First-principles data

We ran HSE06 on In$_2$C$_3$N$_6$ in #12 (-1.5% axial strain in the [100] direction) (remark: without LO-TO splitting) and found that its highest phonon wavenumber at q = 0 (without LO–TO splitting) is 2178 cm⁻¹.
We ran HSE06 on Al$_3$AgTi$_4$ in #139 and found that its calculated energy band gap is 0.0 eV.